Calculated properties

LDA run on V4ZnC2S (#187), (11-20) face, slab thickness = 6.0 Å (remark: doubtful: it includes the strain energy of another functional's geometry) finished: surface energy = 2.77 J/m2
r2SCAN run on LaCu3 (#194) finished: density = 7.280 g/cm³, mean distance to the nearest neighbour = 2.616 Å, lattice constant a = 6.375 Å, lattice constant c = 4.272 Å, mean distance from Cu to its 12 nearest neighbours = 2.908 Å
PBEsol run on Nb2Sn3 (#64), (001) face, slab thickness = 14.2 Å finished: density of states within about 0.2 eV of the Fermi level = 0.650 states/eV per atom
MVS run on Ca5AuZn4 (#123), neutral Zn vacancy (V_Zn) (site 1 of 2), 40 atoms per supercell finished: density of states within about 0.4 eV of the Fermi level = 0.611 states/eV per atom
HSE06 run on Ti6CSb2 (#189), B atom occupying a C lattice site (B_C), 1/6 substitution finished: substitution energy = -0.97 eV
HSE06 run on Li5CuO4 (P-1), (100) surface, 9.9 Å film finished: computed smallest direct gap = 2.885 eV
r²SCAN+SOC run on TiPt7 (#12), Ta atom occupying a Ti lattice site (Ta_Ti), 1/4 substitution (remark: doubtful: it includes the strain energy of another functional's geometry) finished: substitution energy = 0.59 eV
PBEsol run on RbAgC2 (P4/mmm), (110) surface, 18.9 Å film finished: surface energy = 0.14 J/m2
HSE06 run on Zr3Ti2TaN6 (#12) finished: computed band gap = 0.00 eV
PET-OMAD-S (machine-learned potential) run on Zn2WO4 (#15), In atom occupying a Zn lattice site (In_Zn), 1/8 substitution finished: substitution energy = 0.11 eV
vdW-DF2 run on MgW4Ir5 (#123), (110) face, slab thickness = 7.9 Å (remark: doubtful: it includes the strain energy of another functional's geometry) finished: surface energy = 2.66 J/m2
r2SCAN run on CrP2, (100) film, about 7 Å thick finished: density of states within about 0.2 eV of the Fermi level = 0.479 states/eV per atom
r²SCAN+D3(BJ) run on Zr2TaSe5Te (P1), neutral Ta vacancy, 36-atom cell, from the pure elements finished: formation energy = 2.83 eV
r2SCAN run on Rh12TiAl3 (#42) finished: density of states within about 0.4 eV of the Fermi level = 0.905 states/eV per atom, energy of mixing from Rh3Al and Rh3Ti in the Pmmn structure = 4.119 meV/atom
PBEsol run on MgPt2Ni (#123), neutral antisite Ni on the Mg sublattice (Ni_Mg), 32 atoms per supercell finished: density of states within about 0.4 eV of the Fermi level = 0.987 states/eV per atom, spin polarisation near the Fermi level = -18.76 %, net spin moment of the cell = 7.481 μB, largest spin moment on one atom = 0.634 μB
r²SCAN+D3(BJ)-ATM run on ordered InP0.75As0.25 (#156) finished: hole mass (harmonic mean over directions) = 0.170 m_e
r2SCAN run on Pb3Sn3S2Se4 (P-3m1), (10-10) surface, 7.3 Å film finished: ionization energy = 5.06 eV
r2SCAN run on YbGa2Al2 (#139), (100) face, slab thickness = 4.1 Å finished: work function = 4.23 eV
SevenNet-l3i5 (machine-learned potential) run on NpS2 (P4/nmm), P substituting for S (8-fold site), 1 in 16 finished: substitution energy = -0.34 eV
PBEsol+DMFT run on Ru2O5 (#12), (001) face, slab thickness = 9.7 Å finished: computed band gap = 0.00 eV
r²SCAN+rVV10 run on MnFe4Co (#156), neutral antisite Mn on the Co sublattice (Mn_Co), 54-atom supercell, elemental reference states finished: formation energy = -0.26 eV
r2SCAN run on GeGa2O4 (Ama2), N substituting for O (site 1 of 3), 1 in 24 finished: substitution energy = 4.53 eV
PBEsol run on MgV4AlC2 (#187), neutral Al vacancy (Vac_Al), 32 atoms per supercell finished: density of states within about 0.4 eV of the Fermi level = 0.698 states/eV per atom
HSE06 run on Sc2Pd3Al (#164) finished: density of states within about 0.4 eV of the Fermi level = 0.427 states/eV per atom
MS0 run on Sr2Au4CuSi3 (#115) finished: density of states within about 0.4 eV of the Fermi level = 0.344 states/eV per atom
PET-OMat-S (machine-learned potential) run on IrNiGe2 (Pmc21) finished: lowest optical phonon at the zone centre (negative if imaginary) = 87.26 cm⁻¹
HSE06 run on Pt4AgCu5, (101) film, thickness ≈ 8 Å, indexed as {501} in the underlying tetragonal cell finished: work function = 4.81 eV
r²SCAN+D3(BJ) run on HfTaSe (P4/nmm) finished: density of states within about 0.4 eV of the Fermi level = 0.519 states/eV per atom
MACE-MPA-0 (machine-learned potential) run on Mg7Zn2Al2 (#12) finished: shear modulus (Hill average) = 16.13 GPa, Young's modulus (Hill average) = 43.23 GPa, Poisson's ratio (Hill average) = 0.340, longitudinal speed of sound in a polycrystal = 5.000 km/s, transverse speed of sound in a polycrystal = 2.461 km/s, elastic Debye temperature = 302.5 K
PBEsol+DMFT run on CrRhPt4 (#8) finished: largest lasting moment of a d shell in the paramagnet = 2.073 μB, largest instantaneous moment of a d shell = 2.820 μB, mass enhancement of the quasiparticles = 1.980
PBEsol run on Zr3Pd4P4 (#71), neutral P vacancy (V_P) (8-fold site), 33-atom supercell, elemental reference states finished: formation energy = 2.51 eV
EV93 run on Y3Ru2In (#123), (110) face, slab thickness = 9.7 Å finished: density of states within about 0.2 eV of the Fermi level = 0.802 states/eV per atom